Computed values

Compound & Symmetry & Case & Method & Defect formation energy [eV] \\
\hline
SiGe$_{3}$N$_{4}$O$_{2}$ & #1 & neutral N-site vacancy (site 4 of 4), 30-atom cell, μ$_{i}$ = μ$_{i}$(pure element) & SevenNet-0+D3(BJ) (machine-learned potential) & 2.99 \\